First-principles data

With r2SCAN, we obtain for the (010) surface of orthorhombic LS2 (Li₂Si₂O₅) (space group Ccc2) an ionization potential of 6.61 eV. With r2SCAN+rVV10, we obtain for rhombohedral Pb₂PoTe(101̄4) (space group R3̄m) an ionization potential of 4.66 eV.